[r2SCAN meta-GGA] amorphous gallium zinc oxide with an atomic Ga:Zn ratio of 5:1, Ga atom (neighbours O at 1.85, 1.87, 1.87 and 1.91 Å; H at 2.02 Å; nearest metal Ga at 3.07 Å; 2.02 Å from the defect) at interstitial H (charge 0; as H on metal; nearest metals Ga at 2.0 Å, Ga at 2.4 Å, Ga at 2.9 Å, Ga at 3.0 Å and Ga at 3.0 Å) (remark: a learned potential made the glass; this method's Ga and In couplings were 30 to 70% too small in two measured radicals; the isotropic part lacks core polarization; this form is never the stable one in HSE06): isotropic component of the ⁶⁹Ga hyperfine coupling tensor = -59.7 MHz, principal value of A(⁶⁹Ga) with the smallest magnitude = -34.2 MHz, ⁶⁹Ga hyperfine coupling Ayy (intermediate-magnitude principal value) = -71.0 MHz, gallium-69 principal hyperfine parameter A of largest magnitude = -73.7 MHz
[r2SCAN meta-GGA] amorphous indium gallium oxide with an atomic In:Ga ratio of 1:1, Ga atom (neighbours O at 1.87, 1.88, 1.97 and 2.16 Å; nearest metal Ga at 2.64 Å; 1.68 Å from the defect) with the most spin in its sphere at an O vacancy (charge +1; the missing O was bonded to 1 In and 2 Ga; nearest metals Ga at 1.7 Å, Ga at 2.0 Å, In at 2.3 Å, In at 3.5 Å and In at 3.5 Å) (remark: not checked against measurements; a learned potential made the glass; this method's Ga and In couplings were 30 to 70% too small in two measured radicals; the isotropic part lacks core polarization; this form is never the stable one in HSE06): isotropic component of the ⁶⁹Ga hyperfine coupling tensor = 1425 MHz, principal value of A(⁶⁹Ga) with the smallest magnitude = 1376 MHz, ⁶⁹Ga hyperfine coupling Ayy (intermediate-magnitude principal value) = 1377 MHz, gallium-69 principal hyperfine parameter A of largest magnitude = 1523 MHz
[LAK on r2SCAN geometries] amorphous In-Ga-Zn-O (In:Ga:Zn = 3:1:2), Ga atom (neighbours O at 1.80, 1.81 and 1.84 Å; nearest metal Zn at 3.02 Å; 2.02 Å from the defect) at an O vacancy (charge +1; the missing O was bonded to 1 In, 1 Ga and 2 Zn; nearest metals Ga at 2.0 Å, Zn at 2.1 Å, Zn at 2.3 Å, In at 2.6 Å and Ga at 3.3 Å) (remark: not checked against measurements; a learned potential made the glass; the isotropic part lacks core polarization; this form is never the stable one in HSE06): isotropic component of the ⁶⁹Ga hyperfine coupling tensor = 532 MHz, principal value of A(⁶⁹Ga) with the smallest magnitude = 494 MHz, ⁶⁹Ga hyperfine coupling Ayy (intermediate-magnitude principal value) = 494 MHz, gallium-69 principal hyperfine parameter A of largest magnitude = 608 MHz
[LAK on r2SCAN geometries] amorphous indium gallium oxide with an atomic In:Ga ratio of 1:5, Ga atom (neighbours O at 1.83, 1.83, 1.85 and 1.97 Å; nearest metal Ga at 3.04 Å; 4.5 Å from the defect) at an O vacancy holding two H (charge +1; as H2; the missing O was bonded to 3 Ga; nearest metals Ga at 2.2 Å, Ga at 2.2 Å, Ga at 2.5 Å, In at 3.5 Å and Ga at 3.7 Å) (remark: not checked against measurements; a learned potential made the glass; it may ionize in a larger cell; the isotropic part lacks core polarization; this form is never the stable one in HSE06): isotropic component of the ⁶⁹Ga hyperfine coupling tensor = 46.0 MHz, principal value of A(⁶⁹Ga) with the smallest magnitude = 44.3 MHz, ⁶⁹Ga hyperfine coupling Ayy (intermediate-magnitude principal value) = 44.4 MHz, gallium-69 principal hyperfine parameter A of largest magnitude = 49.2 MHz
[HSE06 on r2SCAN geometries] amorphous Ga-Zn oxide (Ga:Zn = 1:5), metal with the most spin at an O vacancy (charge +1) (remark: not checked against measurements; a learned potential made the glass; this method's Ga and In couplings were 30 to 70% too small in two measured radicals; the isotropic part lacks core polarization; such forms are almost never the stable ones; some sites aren't minima in HSE06): isotropic ⁶⁹Ga hyperfine coupling (mean over 16 sites where that is Ga) = 1366 MHz, isotropic ⁶⁹Ga hyperfine coupling (lowest of 16 sites where that is Ga) = 503 MHz, isotropic ⁶⁹Ga hyperfine coupling (highest of 16 sites where that is Ga) = 2111 MHz, scatter (1σ) of the isotropic ⁶⁹Ga hyperfine coupling (over 16 sites where that is Ga) = 525 MHz
[LAK on r2SCAN geometries] amorphous In-Ga-Zn-O (In:Ga:Zn = 1:3:6), Ga atom (neighbours O at 1.80, 1.83, 1.84 and 1.90 Å; nearest metal Zn at 2.77 Å; 3.07 Å from the defect) at an O vacancy (charge +1; the missing O was bonded to 1 Ga and 3 Zn; nearest metals Zn at 2.1 Å, Zn at 2.2 Å, Zn at 2.5 Å, Ga at 2.5 Å and Ga at 3.1 Å) (remark: not checked against measurements; a learned potential made the glass; the isotropic part lacks core polarization; this form is never the stable one in HSE06): isotropic component of the ⁶⁹Ga hyperfine coupling tensor = 36.7 MHz, principal value of A(⁶⁹Ga) with the smallest magnitude = 31.1 MHz, ⁶⁹Ga hyperfine coupling Ayy (intermediate-magnitude principal value) = 32.3 MHz, gallium-69 principal hyperfine parameter A of largest magnitude = 46.8 MHz
[LAK on r2SCAN geometries] amorphous gallium zinc oxide with an atomic Ga:Zn ratio of 2:1, Ga atom (neighbours O at 1.86, 1.86, 1.89 and 1.99 Å; nearest metal Ga at 3.05 Å; 3.23 Å from the defect) at an O vacancy (charge +1; the missing O was bonded to 3 Ga; nearest metals Ga at 1.6 Å, Ga at 1.9 Å, Ga at 2.1 Å, Zn at 3.2 Å and Ga at 3.2 Å) (remark: not checked against measurements; a learned potential made the glass; the isotropic part lacks core polarization; this form is never the stable one in HSE06): isotropic component of the ⁶⁹Ga hyperfine coupling tensor = 59.9 MHz, principal value of A(⁶⁹Ga) with the smallest magnitude = 56.6 MHz, ⁶⁹Ga hyperfine coupling Ayy (intermediate-magnitude principal value) = 57.3 MHz, gallium-69 principal hyperfine parameter A of largest magnitude = 65.9 MHz
[r2SCAN meta-GGA] amorphous gallium zinc oxide with an atomic Ga:Zn ratio of 1:1, Ga atom (neighbours O at 1.87, 1.92, 1.95, 1.95 and 1.97 Å; nearest metal Ga at 2.87 Å; 4.58 Å from the defect) at an O vacancy (charge +1; the missing O was bonded to 3 Ga; nearest metals Ga at 1.6 Å, Ga at 1.9 Å, Ga at 2.7 Å, Zn at 3.2 Å and Zn at 3.2 Å) (remark: not checked against measurements; a learned potential made the glass; this method's Ga and In couplings were 30 to 70% too small in two measured radicals; the isotropic part lacks core polarization; this form is never the stable one in HSE06): isotropic component of the ⁶⁹Ga hyperfine coupling tensor = 28.4 MHz, principal value of A(⁶⁹Ga) with the smallest magnitude = 26.4 MHz, ⁶⁹Ga hyperfine coupling Ayy (intermediate-magnitude principal value) = 26.9 MHz, gallium-69 principal hyperfine parameter A of largest magnitude = 31.9 MHz
[HSE06 on r2SCAN geometries] amorphous gallium zinc oxide with an atomic Ga:Zn ratio of 1:2, Ga atom (neighbours O at 1.85, 1.87 and 1.95 Å; nearest metal Zn at 2.81 Å; 1.97 Å from the defect) with the most spin in its sphere at an O vacancy holding one H (charge 0; as H on metal; the missing O was bonded to 2 Ga and 1 Zn; nearest metals Zn at 1.9 Å, Ga at 2.0 Å, Ga at 2.0 Å, Zn at 2.5 Å and Ga at 3.3 Å) (remark: not checked against measurements; a learned potential made the glass; it may ionize in a larger cell; this method's Ga and In couplings were 30 to 70% too small in two measured radicals; the isotropic part lacks core polarization; this form is never the stable one in HSE06): isotropic component of the ⁶⁹Ga hyperfine coupling tensor = 2436 MHz, principal value of A(⁶⁹Ga) with the smallest magnitude = 2360 MHz, ⁶⁹Ga hyperfine coupling Ayy (intermediate-magnitude principal value) = 2365 MHz, gallium-69 principal hyperfine parameter A of largest magnitude = 2583 MHz
[r2SCAN meta-GGA] glassy Ga2O3, Ga atom (neighbours O at 1.86, 1.89, 1.89, 1.94 and 2.03 Å; nearest metal Ga at 2.66 Å; 3.52 Å from the defect) at an O vacancy (charge +1; the missing O was bonded to 2 Ga; nearest metals Ga at 1.7 Å, Ga at 1.9 Å, Ga at 3.0 Å, Ga at 3.5 Å and Ga at 3.6 Å) (remark: not checked against measurements; a learned potential made the glass; this method's Ga and In couplings were 30 to 70% too small in two measured radicals; the isotropic part lacks core polarization; this form is never the stable one in HSE06): isotropic component of the ⁶⁹Ga hyperfine coupling tensor = -11.3 MHz, principal value of A(⁶⁹Ga) with the smallest magnitude = -11.0 MHz, ⁶⁹Ga hyperfine coupling Ayy (intermediate-magnitude principal value) = -11.2 MHz, gallium-69 principal hyperfine parameter A of largest magnitude = -11.6 MHz
[r2SCAN meta-GGA] amorphous In-Ga-Zn-O (In:Ga:Zn = 1:4:1), Ga atom (neighbours O at 1.85, 1.87, 1.88 and 1.95 Å; nearest metal Ga at 2.93 Å; 5.34 Å from the defect) at an O vacancy (charge +1; the missing O was bonded to 3 Ga; nearest metals Ga at 1.8 Å, Ga at 2.4 Å, Ga at 2.8 Å, Ga at 2.9 Å and Ga at 3.1 Å) (remark: not checked against measurements; a learned potential made the glass; this method's Ga and In couplings were 30 to 70% too small in two measured radicals; the isotropic part lacks core polarization; this form is never the stable one in HSE06): isotropic component of the ⁶⁹Ga hyperfine coupling tensor = 54.8 MHz, principal value of A(⁶⁹Ga) with the smallest magnitude = 53.1 MHz, ⁶⁹Ga hyperfine coupling Ayy (intermediate-magnitude principal value) = 53.3 MHz, gallium-69 principal hyperfine parameter A of largest magnitude = 58.0 MHz
[LAK on r2SCAN geometries] amorphous indium gallium oxide with an atomic In:Ga ratio of 1:2, Ga atom (neighbours O at 1.79, 1.83 and 1.88 Å; nearest metal Ga at 2.85 Å; 1.74 Å from the defect) at an O vacancy (charge +1; the missing O was bonded to 2 Ga; nearest metals Ga at 1.7 Å, Ga at 1.9 Å, Ga at 2.6 Å, In at 3.3 Å and In at 3.6 Å) (remark: not checked against measurements; a learned potential made the glass; the isotropic part lacks core polarization; this form is never the stable one in HSE06): isotropic component of the ⁶⁹Ga hyperfine coupling tensor = 660 MHz, principal value of A(⁶⁹Ga) with the smallest magnitude = 602 MHz, ⁶⁹Ga hyperfine coupling Ayy (intermediate-magnitude principal value) = 608 MHz, gallium-69 principal hyperfine parameter A of largest magnitude = 771 MHz
[LAK on r2SCAN geometries] amorphous In-Ga-Zn oxide (In:Ga:Zn = 1:3:2), Ga atom (neighbours O at 1.82, 1.87 and 1.90 Å; H at 1.73 Å; nearest metal Ga at 2.59 Å; 1.63 Å from the defect) at an O vacancy holding one H (charge 0; as H on metal; the missing O was bonded to 2 Ga and 1 Zn; nearest metals Ga at 1.6 Å, Ga at 1.9 Å, Zn at 2.2 Å, Ga at 3.2 Å and Ga at 3.3 Å) (remark: not checked against measurements; a learned potential made the glass; the isotropic part lacks core polarization; this form is never the stable one in HSE06): isotropic component of the ⁶⁹Ga hyperfine coupling tensor = 101 MHz, principal value of A(⁶⁹Ga) with the smallest magnitude = 70.0 MHz, ⁶⁹Ga hyperfine coupling Ayy (intermediate-magnitude principal value) = 72.0 MHz, gallium-69 principal hyperfine parameter A of largest magnitude = 163 MHz
[r2SCAN meta-GGA] amorphous In-Ga-Zn-O (In:Ga:Zn = 2:1:3), Ga atom (neighbours O at 1.81, 1.84 and 1.86 Å; nearest metal Zn at 2.88 Å; 1.84 Å from the defect) with the most spin in its sphere at an O vacancy (charge +1; the missing O was bonded to 1 Ga and 3 Zn; nearest metals Ga at 1.8 Å, Zn at 1.9 Å, Zn at 2.4 Å, Zn at 2.4 Å and Zn at 3.3 Å) (remark: not checked against measurements; a learned potential made the glass; it may ionize in a larger cell; this method's Ga and In couplings were 30 to 70% too small in two measured radicals; the isotropic part lacks core polarization; this form is never the stable one in HSE06): isotropic component of the ⁶⁹Ga hyperfine coupling tensor = 892 MHz, principal value of A(⁶⁹Ga) with the smallest magnitude = 840 MHz, ⁶⁹Ga hyperfine coupling Ayy (intermediate-magnitude principal value) = 844 MHz, gallium-69 principal hyperfine parameter A of largest magnitude = 991 MHz
[HSE06 on r2SCAN geometries] amorphous In-Ga-Zn-O (In:Ga:Zn = 2:1:1), Ga atom (neighbours O at 1.86, 1.91, 1.95, 1.97 and 2.02 Å; H at 1.90 Å; nearest metal Zn at 2.86 Å; 1.9 Å from the defect) at interstitial H (charge 0; as H on metal; nearest metals Ga at 1.9 Å, Zn at 2.6 Å, Ga at 2.7 Å, Ga at 2.8 Å and In at 2.9 Å) (remark: a learned potential made the glass; this method's Ga and In couplings were 30 to 70% too small in two measured radicals; the isotropic part lacks core polarization; this form is never the stable one in HSE06): isotropic component of the ⁶⁹Ga hyperfine coupling tensor = -216 MHz, principal value of A(⁶⁹Ga) with the smallest magnitude = -188 MHz, ⁶⁹Ga hyperfine coupling Ayy (intermediate-magnitude principal value) = -228 MHz, gallium-69 principal hyperfine parameter A of largest magnitude = -230 MHz
[r2SCAN meta-GGA] amorphous In-Ga-Zn-O (In:Ga:Zn = 1:1:4), Ga atom (neighbours O at 1.92, 1.94, 1.94 and 2.03 Å; nearest metal Zn at 2.80 Å; 1.77 Å from the defect) with the most spin in its sphere at an O vacancy (charge +1; the missing O was bonded to 1 In, 1 Ga and 2 Zn; nearest metals Ga at 1.8 Å, Zn at 2.2 Å, In at 2.5 Å, Zn at 2.6 Å and Zn at 3.2 Å) (remark: not checked against measurements; a learned potential made the glass; this method's Ga and In couplings were 30 to 70% too small in two measured radicals; the isotropic part lacks core polarization; this form is never the stable one in HSE06): isotropic component of the ⁶⁹Ga hyperfine coupling tensor = 1650 MHz, principal value of A(⁶⁹Ga) with the smallest magnitude = 1599 MHz, ⁶⁹Ga hyperfine coupling Ayy (intermediate-magnitude principal value) = 1602 MHz, gallium-69 principal hyperfine parameter A of largest magnitude = 1749 MHz